First-principles data

HSE06 gives Ti on Ga's site in beta-Ga2O3 in C2/m (in its lowest form at each charge) (remark: not checked against measurements) a hydrostatic strain-induced shift in formation energy for charge state q = +1 at ΔV/V = -1.5%, with E_F at the valence band maximum of 18 meV, a hydrostatic strain-induced shift in formation energy for charge state q = +1 at ΔV/V = +1.5%, with E_F at the valence band maximum of -17 meV, a change in defect formation energy at -2% biaxial strain in the (001) plane for charge state +1, with the Fermi level at the VBM of 13 meV, a change in defect formation energy at +2% biaxial strain in the (001) plane for charge state +1, with the Fermi level at the VBM of 84 meV, a formation energy relative to the unstrained crystal at -1% strain under [100] uniaxial stress, charge +1, Fermi energy at the valence band edge of -4 meV and a formation energy relative to the unstrained crystal at +1% strain under [100] uniaxial stress, charge +1, Fermi energy at the valence band edge of 7 meV.